We ran DFT (PBE) on the neutral V_Ti defect (next to 6 N) in C1 N2 Ti3 in P-3m1 (pure-element reservoirs, 24-atom supercell) (remark: doubtful: it includes the strain energy of another functional's geometry) and found that its E_f is 3.79 eV.
We ran MACE-MPA-0 (machine-learned potential) on the neutral V_Al defect in Ag1 Al2 Co1 in P4/mmm (pure-element reservoirs, 32-atom supercell) and found that its E_f is 1.63 eV.
We ran PET-OMAD-S (machine-learned potential) on the neutral Rh_Cd defect in Cd2 Rh1 in P4/mmm (24-atom supercell at -0.8% equibiaxial strain parallel to (001), Cd-rich growth conditions) and found that its E_f is 2.37 eV.
When the neutral Ru_Ir defect in Ir1 O4 Ru1 in P-42_1m (pure-element reservoirs, 24-atom supercell) is calculated with r2SCAN meta-GGA (remark: doubtful), the E_f is -0.83 eV.
We ran rev-vdW-DF2 on the neutral V_Te defect in Nb1 Se3 Te1 W1 in P3m1 (pure-element reservoirs, 24-atom supercell) and found that its E_f is 2.58 eV.
We ran DFT (PBEsol) on the neutral Ca_Ni defect in Ca1 Ni2 P2 in I4/mmm (pure-element reservoirs, 25-atom supercell) and found that its E_f is 2.61 eV.
When the neutral O_i defect in In1 P1 Pt5 in P4/mmm (pure-element reservoirs, 28-atom supercell) is calculated with MACE-MPA-0 (machine-learned potential), the E_f is 1.21 eV.
We ran DFT (PBEsol) on the neutral Li_i defect in C2 Ge1 Si3 in P2_1 (pure-element reservoirs, 24-atom supercell) and found that its E_f is 1.17 eV.
When the neutral P_i defect in P1 Ru2 Sb1 in Pmn2_1 (pure-element reservoirs, 32-atom supercell) is calculated with MACE-MPA-0 (machine-learned potential), the E_f is 1.51 eV.
We ran PET-OMat-S+D3(BJ) (machine-learned potential) on the neutral H_i defect in phenacite-type Ge3N4 (nitrogen-rich, 28 atoms/cell) and found that its E_f is 0.51 eV.
When the neutral Se_Te defect (5-fold site) in S1 Se1 Te4 Y4 in Imm2 (pure-element reservoirs, 30-atom supercell) is calculated with DFT-LDA (remark: doubtful: it relaxed to a cell whose proportions differ from the given one's by over 8%), the E_f is -0.52 eV.
We ran RPBE on the neutral V_Sn defect (site 2 of 3) in Ge2 Si1 Sn1 in P1 (pure-element reservoirs, 24-atom supercell) (remark: doubtful: it includes the strain energy of another functional's geometry) and found that its E_f is 1.59 eV.
We ran MACE-MPA-0+D3(BJ) (machine-learned potential) on a neutral In vacancy (site 2 of 3) in In3GaSe4 in P3m1 (32-atom cell, from the pure elements) and found that its E_f is 2.19 eV.
We ran SevenNet-l3i5 (machine-learned potential) on the neutral V_Si defect (site 1 of 2) in Ge1 N4 Si2 in P2_1/m (pure-element reservoirs, 28-atom supercell) and found that its E_f is 11.01 eV.
We ran rev-vdW-DF2 on the neutral V_W defect (site 1 of 2) in Mo1 S8 W3 in Imm2 (pure-element reservoirs, 24-atom supercell) (remark: doubtful: it includes the strain energy of another functional's geometry) and found that its E_f is 5.91 eV.
We ran DFT (PBE) on a neutral Mo vacancy in LaMo6S8 in R-3 (30-atom cell, from the pure elements) and found that its E_f is 2.52 eV.